First-principles data

Calculations on Sn3SeTe2 (P3m1, no. 156) (P3m1 ordering, 33% unlike pairs) with PET-OMat-S (machine-learned potential) yield an energy per atom referenced to the P-3m1-ordered phase with 33% unlike pairs of -0.487 meV/atom.